First-principles data

| formula | symmetry | case | method | remark | result |
|---|---|---|---|---|---|
| HfTaV2O6 | R3 | on the lattice of TiTaV2O6 | BEEF-vdW | - | density of states within about 0.2 eV of the Fermi level 0.377 states/eV per atom; spin polarisation near the Fermi level -5.14 %; largest spin moment on one atom 2.255 μB |
| Lu6Se5 | C2/m | +1.6% biaxial strain in the (001) plane | HSE06 hybrid DFT | - | density of states within about 0.4 eV of the Fermi level 0.465 states/eV per atom |
| NiAuCo3In | P-6m2 | - | WC | doubtful: it includes the strain energy of another functional's geometry | formation energy 0.3 eV/atom |
| PbGe2S3 | P2_1/m | at the lattice parameters of PbGe2Se3 | vdW-DF2 | - | theoretical band gap 0.6 eV |
| C4H10N2S4 | P2_1/c | [010], [001] shear strain component = +4.5% | PET-OMat-S+D3(BJ) (machine-learned potential) | - | energy relative to the unstrained cell 1.609 meV/atom; shear stress 0.891 GPa |
| Re2Ba6N6O | R-3 | -1.6% (0001) biaxial strain | r2SCAN meta-GGA | - | density of states within about 0.4 eV of the Fermi level 0.467 states/eV per atom; spin polarisation near the Fermi level -10.05 %; largest spin moment on one atom 0.039 μB |
| In4BAs3Sb2 | R3m | +0.5% (11-20) biaxial strain | DFT (PBEsol) | - | volume 28 Å³/atom |
| Ni3Nb | Pmmn | - | r²SCAN-L | - | density of states within about 0.2 eV of the Fermi level 0.661 states/eV per atom |